Simulation summary

The (110) surface of CrPd4 [I4/m] (8.6 Å film) was studied in HISS (remark: not the ground state), where its net magnetization equals 0.75 Bohr magnetons per atom.

HfZr2ZnP [Cmc21] was studied in GAM (remark: doubtful: it relaxed to a cell whose proportions differ from the given one's by over 8%), where its average volume per atom equals 19.7 Å3/atom.

a (110)-oriented orthorhombic CdZnTe2 surface [No. 26] (11.5 Å film) was studied in PET-OMAD-S (machine-learned potential), where its γ_surf equals 0.24 J/m^2.

Within MACE-MPA-0 (machine-learned potential), orthorhombic Mg2Co4As3P [No. 38] is found to have a frequency of the highest optical mode at Γ in the computed cell of 350.1 cm^-1 and a formation energy referenced to the I4/mmm phases of MgCo2P2 and MgCo2As2 of 2.940 meV per atom.

Within optB86b-vdW, an atomically thin sheet of monoclinic Mo3S2SeTe3 [No. 8] (2 layers) (remark: doubtful) is found to have an IP of 5.49 eV.

a (110)-oriented tetragonal Ti5AuIn4 surface [No. 123] (8.3 Å film) was studied in DFT-r2SCAN, where its γ_surf equals 1.40 J/m^2.

Within DFT-HSE06, substitutional cadmium on the silver site (Cd(Ag)) in triclinic AgAuS2 [No. 2] (1 in 9) (remark: doubtful: a missing or small moment may come from starting with too little spin, or none) is found to have a calculated HOMO-LUMO gap of 0.000 eV.

monoclinic HfS3 [No. 11] was studied in rev-vdW-DF2, where its CBM effective mass equals 0.64 m₀.

Ir3Co5Ni2 [P3m1] was studied in DFT-PBEsol, where its N(E) within ~0.4 eV of EF equals 1.210 states/eV per atom, its DOS spin polarization near EF equals -28.41 % and its max. atomic spin moment ms equals 1.708 Bohr magnetons.

Within DFT-r2SCAN, substitutional gallium on the mercury site (Ga(Hg)) in tetragonal Hg4ZnSeTe4 [No. 82] (1 in 12) is found to have a unit cell dimension a of 10.11 Å, a unit cell dimension c of 6.396 Å, a ⟨d⟩ from the doped site to its 4 NNs of 2.638 Å and a per-atom volume change ΔV/V0 of -0.181 %.

A neutral nickel vacancy defect (Vac(Ni)) in orthorhombic CoNiGe4 [No. 69] (24-atom cell, from the pure elements) was studied in DFT-r2SCAN, where its E_form equals 0.79 eV.

Within vdW-DF3-opt2, a (11-20)-oriented trigonal HgAs2 surface [No. 164] (9.2 Å film) is found to have an electron affinity (EA) of 4.27 eV.